Simulation summary

* surface reaction HCOOH(ads) → HCO(ads) + OH(ads) on CH2CHCH2-covered Ir(211) (1.8 CH2CHCH2 per nm²), supercell area of 1.09 nm²: r²SCAN+rVV10//rev-vdW-DF2 (remark: the same calculation in rev-vdW-DF2 missed its lab check on clean surfaces' barriers) forward barrier Ea,fwd, referenced to the adsorbed reactant 0.51 eV, Ea,rev (from separately adsorbed products) 1.33 eV, change in apparent activation energy relative to the clean surface, both measured from the gas phase 0.08 eV
* Cp2MoH2_ads → CpMoH2_ads + Cp_ads on Mo(110) precovered with 4.6 nm⁻² of H, supercell area of 1.75 nm²: optB88-vdW//rev-vdW-DF2 (remark: the same calculation in rev-vdW-DF2 missed its lab check on clean surfaces' barriers; an adsorbate's ring lies on the surface, and has nearly left its metal) forward barrier Ea,fwd, referenced to the adsorbed reactant 0.19 eV
* the reaction CH3OH* → CH2OH* + H* on Ru(0001) precovered with 1.3 (Cp) per nm², 1.59 nm² cell: RPBE//rev-vdW-DF2 forward barrier Ea,fwd, referenced to the adsorbed reactant 0.92 eV, Ea,rev (from separately adsorbed products) 0.88 eV